First-principles data

| compound | symmetry | case | theory | result | experiment |
|---|---|---|---|---|---|
| CsPt2Se3 | R-3m | - | DFT-r2SCAN | ρ$_{calc}$ 7.29 g/cc; decomposition energy ΔE$_d$ (compound minus competing phases) -41 meV/atom; E$_{coh}$ 4.05 eV per atom | - |
| La$_2$O$_5$SeY$_2$ | P$\bar{3}$m1, no. 164 | - | DFT-r2SCAN | ρ$_{calc}$ 6.03 g/cc; decomposition energy ΔE$_d$ (compound minus competing phases) 90 meV/atom; E$_{coh}$ 6.82 eV per atom | - |
| Hf$_3$STe | P4/nmm, no. 129 | - | r2SCAN+D4 | ρ$_{calc}$ 10.64 g/cc; N(E$_F$) 0.379 per eV per atom | - |
| Al$_8$Zr$_{23}$ | P4/mmm, no. 123 | non-spin-polarized | DFT-r2SCAN | ρ$_{calc}$ 5.81 g/cc; E$_{coh}$ 5.40 eV per atom; N(E$_F$) 0.839 per eV per atom | - |
| Zr4AlBi2N2 | P63/mmc | - | DFT-r2SCAN | ρ$_{calc}$ 7.88 g/cc; decomposition energy ΔE$_d$ (compound minus competing phases) 96 meV/atom; E$_{coh}$ 5.54 eV per atom; N(E$_F$) 0.34 per eV per atom | - |
| ScIrH6 | R-3m | - | DFT-r2SCAN | ρ$_{calc}$ 6.76 g/cc; decomposition energy ΔE$_d$ (compound minus competing phases) 64 meV/atom; E$_{coh}$ 3.49 eV per atom | - |
| Hf$_5$O$_{24}$Sn$_7$ | P1, no. 1 | - | r2SCAN+rVV10 | ρ$_{calc}$ 8.13 g/cc; decomposition energy ΔE$_d$ (compound minus competing phases) 32 meV/atom; E$_{coh}$ 6.22 eV per atom | - |
| CeGeAsO6 | P312 | - | DFT-r2SCAN | ρ$_{calc}$ 5.84 g/cc; decomposition energy ΔE$_d$ (compound minus competing phases) 35 meV/atom; E$_{coh}$ 5.36 eV per atom | - |
| La2TiO5 | Pnma | - | DFT-r2SCAN | ρ$_{calc}$ 5.44 g/cc; decomposition energy ΔE$_d$ (compound minus competing phases) -24 meV/atom; E$_{coh}$ 7.02 eV per atom | density 5500 kg/m³ |
| Zr4O2N3 | R-3m | - | DFT-r2SCAN | ρ$_{calc}$ 6.76 g/cc; decomposition energy ΔE$_d$ (compound minus competing phases) 129 meV/atom; E$_{coh}$ 7.18 eV per atom; N(E$_F$) 0.33 per eV per atom | - |
| Ge$_{10}$Ho$_3$Ir$_4$Sr$_2$ | P4/mbm, no. 127 | - | DFT-r2SCAN | ρ$_{calc}$ 9.56 g/cc; decomposition energy ΔE$_d$ (compound minus competing phases) 12 meV/atom; N(E$_F$) 0.41 per eV per atom | - |
| Na2Hf6N7 | R-3m | - | r2SCAN+rVV10 | ρ$_{calc}$ 10.23 g/cc; decomposition energy ΔE$_d$ (compound minus competing phases) 126 meV/atom; E$_{coh}$ 6.70 eV per atom; N(E$_F$) 0.17 per eV per atom | - |